Simulation summary

Compound, Case, Method, Remark, Result
amorphous 1:4:1 indium-gallium-zinc oxide, "O atom (neighbours Ga at 1.90 Å (which has 4 O), Ga at 1.92 Å (4 O), In at 2.08 Å (4 O); 2.44 Å from the defect) at an O vacancy (charge 0; the missing O was bonded to 3 Ga; nearest metals Ga at 1.4 Å, Ga at 1.7 Å, Ga at 2.0 Å, Ga at 3.3 Å and Ga at 3.7 Å), 1 eV broadening applied, energy calibrant: measured ZnO peak", LAK with a full core hole on r2SCAN geometries, such values missed their lab check; a learned potential made the glass; includes a lasting rearrangement of the glass, "E_onset (O K-edge, σ = 0.25 Mb) 532.47 eV; O K-edge XAS centroid (528–548 eV) 538.38 eV; O K-edge XAS peak position (1st of 4 peaks) 533.7 eV; position of the 2nd of 4 oxygen K-edge absorption peaks 535.4 eV; O K-edge XAS peak energy E_peak (3rd of 4) 537.2 eV; O K-edge XANES peak energy (peak 4 of 4) 544.4 eV"
a-InGaZnO4 at a low density of 4.75 g/cm³, "O atom (neighbours Ga at 1.82 Å (which has 4 O), Zn at 1.88 Å (3 O), In at 2.54 Å (4 O); 3.37 Å from the defect) at an O vacancy (charge 0; the missing O was bonded to 2 In and 1 Ga; nearest metals In at 1.5 Å, Ga at 1.9 Å, Zn at 3.0 Å, In at 3.1 Å and Ga at 3.4 Å), 1 eV broadening applied, energy calibrant: measured ZnO peak", r2SCAN with a full core hole, such values missed their lab check; a learned potential made the glass; includes a lasting rearrangement of the glass, "E_onset (O K-edge, σ = 0.25 Mb) 531.12 eV; O K-edge XAS centroid (528–548 eV) 538.45 eV; O K-edge XAS peak position (1st of 3 peaks) 534.0 eV; position of the 2nd of 3 oxygen K-edge absorption peaks 536.7 eV; O K-edge XAS peak energy E_peak (3rd of 3) 541.9 eV"
amorphous In-Zn oxide (In:Zn = 1:3), "O atom (neighbours Zn at 1.93 Å (which has 4 O), Zn at 1.97 Å (4 O), In at 2.15 Å (5 O), In at 2.24 Å (6 O)), defect-free, quenched sample 6, 1 eV broadening, energy scale calibrated to ZnO's measured peak", r2SCAN with half a core hole, such values missed their lab check; a learned potential made the glass, "E_onset (O K-edge, σ = 0.25 Mb) 532.21 eV; O K-edge XAS centroid (528–548 eV) 538.37 eV; O K-edge XAS peak position (1st of 3 peaks) 535.4 eV; position of the 2nd of 3 oxygen K-edge absorption peaks 536.9 eV; O K-edge XAS peak energy E_peak (3rd of 3) 546.1 eV"
amorphous indium zinc oxide with an atomic In:Zn ratio of 2:1, "O atom (neighbours In at 2.12 Å (which has 5 O), In at 2.16 Å (6 O), In at 2.18 Å (5 O), In at 2.24 Å (5 O)), no defects, quench #2, broadening = 1 eV, energy calibrated to expt. ZnO peak", r2SCAN with half a core hole, such values missed their lab check; a learned potential made the glass, "E_onset (O K-edge, σ = 0.25 Mb) 531.69 eV; O K-edge XAS centroid (528–548 eV) 538.39 eV; O K-edge XAS peak position (1st of 3 peaks) 533.7 eV; position of the 2nd of 3 oxygen K-edge absorption peaks 539.1 eV; O K-edge XAS peak energy E_peak (3rd of 3) 541.5 eV"
amorphous gallium zinc oxide with an atomic Ga:Zn ratio of 1:2, "O atom (neighbours Ga at 1.83 Å (which has 4 O), Zn at 1.92 Å (4 O), Zn at 1.98 Å (5 O), Zn at 2.47 Å (5 O)), no defects, quench #4, broadening = 1 eV, energy calibrated to expt. ZnO peak", r2SCAN with half a core hole, such values missed their lab check; a learned potential made the glass, "E_onset (O K-edge, σ = 0.25 Mb) 532.47 eV; O K-edge XAS centroid (528–548 eV) 539.12 eV; O K-edge XAS peak position (1st of 3 peaks) 535.4 eV; position of the 2nd of 3 oxygen K-edge absorption peaks 537.7 eV; O K-edge XAS peak energy E_peak (3rd of 3) 544.4 eV"
amorphous Ga-Zn oxide (Ga:Zn = 1:5), "O atom (neighbours Ga at 1.87 Å (which has 4 O), Zn at 1.96 Å (4 O), Zn at 1.99 Å (4 O), Ga at 2.21 Å (5 O)), defect-free, quenched sample 6, 1 eV broadening, energy scale calibrated to ZnO's measured peak", LAK with a full core hole on r2SCAN geometries, such values missed their lab check; a learned potential made the glass, "E_onset (O K-edge, σ = 0.25 Mb) 532.33 eV; O K-edge XAS centroid (528–548 eV) 538.55 eV; O K-edge XAS peak position (1st of 3 peaks) 535.6 eV; position of the 2nd of 3 oxygen K-edge absorption peaks 540.8 eV; O K-edge XAS peak energy E_peak (3rd of 3) 546.4 eV"
amorphous indium gallium oxide with an atomic In:Ga ratio of 1:5, hydroxyl's O at interstitial H (charge +1), r2SCAN with a full core hole, such values missed their lab check; a learned potential made the glass; some sites include a lasting rearrangement of the glass, "mean O K-edge absorption onset over 32 sites (cross-section threshold 0.25 Mb, 1 eV broadening, calibrated to the measured ZnO peak) 533.89 eV; 32-site minimum of the O K-shell photoabsorption threshold Eth (0.25 Mb crossing, 1 eV smearing, calibrated to the experimental ZnO peak position) 533.21 eV; 32-site maximum of the O K-shell photoabsorption threshold Eth (0.25 Mb crossing, 1 eV smearing, calibrated to the experimental ZnO peak position) 534.88 eV; 1σ(E_onset) for O K-edge absorption over 32 sites 0.36 eV; onset energy E_onset of the O K absorption edge at 0.25 Mb (average of the 14 sites with a first coordination shell of 2 Ga, 1 eV broadening, calibrated against the measured ZnO peak) 534.10 eV; site-averaged oxygen K-edge X-ray absorption onset for the 5 atoms bound to 2 indium and 1 gallium (taken at 0.25 Mb after 1 eV broadening and calibration to the experimental peak of ZnO) 533.70 eV"